Simulation summary

Calculations on the band of the symmetric C-H stretch of CH3 bonded to Hf (one mode per cell) at the reacting site after the step O-H* + Hf(MeCp)2Me(OMe) → O-Hf(MeCp)2Me* + MeOH on low-cristobalite SiO2(101) (single-silanol coverage: 4.9 nm⁻²) (A_cell = 1.6 nm²) with r2SCAN+rVV10 (remark: such values missed their lab check in r2SCAN+rVV10; the product may have lower forms) yield a harmonic wavenumber of 2972 cm-1, an anharmonic wavenumber (Morse estimate) of 2842 cm-1 and a harmonic wavenumber with D in place of H of 2128 cm-1.